Calculated properties

With DFT-HSE06, we obtain for SrMg₂Ag₄ (#139) (under uniaxial strain of +3% in the [110] direction) a calculated energy band gap of 0.00 eV. With DFT-HSE06, we obtain for Ca2ScBiSn2O9 (Cmmm) (remark: doubtful: it includes the strain energy of another functional's geometry) an enthalpy of formation of -2.17 eV per atom. Calculations on TeSe₃O (#1) (biaxial ε∥ = +3%, (001) plane) with DFT-r2SCAN yield a calculated energy band gap of 1.36 eV. With DFT-r2SCAN, we obtain for Ba₃Hf₂O₇ (#139) an effective mass of electrons of 0.52 mₑ.